TASK gives an As vacancy near the interface of Al2O3 on As-terminated GaAs(001) (6.5 Å into the GaAs from interface 1, the upper As-terminated (001) face of GaAs against Al2O3, at a site bonded to 4 Ga) (remark: one site in one model; a metastable level in HSE06; the same calculation in HSE06 missed its lab check) an E(+1/0) − E_V, with E_V of GaAs of 0.62 eV.